Simulation summary

Within r²SCAN+rVV10, NaTlAc2Te4 (space group P2/m, no. 10) is found to have an electron mass (along a) of 0.47 m_e, an electron mass (along b) of 0.47 m_e and an electron mass (normal to the ab plane) of 0.70 m_e.
RbTlMgF6 (space group Imma, no. 74) was studied in r²SCAN, where its electron mass (along b) equals 0.74 m_e, its electron mass (along a) equals 1.0 m_e and its electron mass (along c) equals 1.1 m_e.
Within r²SCAN, Fr2ZnGe (space group Cmcm, no. 63) is found to have an electron mass (along b) of 0.15 m_e, an electron mass (along c) of 0.16 m_e and an electron mass (along a) of 0.16 m_e.
Within r²SCAN+rVV10, Na3Pm2BiSe6 (space group C2/m, no. 12) is found to have an electron mass (at 14° from the normal to the ab plane) of 0.65 m_e, an electron mass (along b) of 0.79 m_e and an electron mass (at 14° from a) of 0.80 m_e.
Within r²SCAN+rVV10, KPt2Te3 (space group R-3m, no. 166) is found to have an electron mass (in the ab plane) of 0.25 m_e and an electron mass (along c) of 0.32 m_e.
Within r²SCAN+rVV10, C11H10N2O5S (space group P-1, no. 2) is found to have an electron mass (at 19° from [011]) of 4.0 m_e, an electron mass (at 19° from [01−1]) of 5.6 m_e and an electron mass (at 5° from the normal to the bc plane) of 34 m_e.
Within r²SCAN+rVV10, KHgI (space group P4/nmm, no. 129) is found to have an electron mass (in the ab plane) of 0.28 m_e and an electron mass (along c) of 1.0 m_e.
Within r²SCAN+rVV10, C8H6Cl2O2 (space group P-1, no. 2) is found to have an electron mass (at 10° from the normal to the ab plane) of 1.9 m_e, an electron mass (at 5° from a) of 3.8 m_e and an electron mass (at 16° from b) of 5.9 m_e.
AgSbF6 (space group P42/mcm) was studied in r²SCAN, where its electron mass (in the ab plane) equals 0.54 m_e and its electron mass (along c) equals 0.53 m_e.
KCuS (space group Pnma, no. 62) was studied in r²SCAN+rVV10, where its electron mass (along b) equals 0.24 m_e, its electron mass (along c) equals 1.0 m_e and its electron mass (along a) equals 1.5 m_e.
copper antimony disulfide (CuSbS2) (space group Pnma, no. 62) was studied in r²SCAN+rVV10, where its electron mass (along b) equals 0.25 m_e, its electron mass (along a) equals 0.94 m_e and its electron mass (along c) equals 2.3 m_e.
GaSe2 (space group P-1, no. 2) was studied in r²SCAN+rVV10, where its electron mass (at 2° from a) equals 0.17 m_e, its electron mass (at 33° from b) equals 0.38 m_e and its electron mass (at 32° from the normal to the ab plane) equals 1.1 m_e.